Simulation summary

[r²SCAN] Li5Cu3Re8O32 [P2, #3]: E_form = -1.76 eV/atom
[r2SCAN+rVV10] Cs2AgIrCl6 [Fm-3m, #225]: magnetic moment = 0.00 Bohr magnetons per atom
[r²SCAN] NpOS [P4/nmm]: magnetic moment = 1.00 Bohr magnetons per atom
[r2SCAN+rVV10] CaPbP2Se6 [Pc]: V/N = 25.4 A^3/atom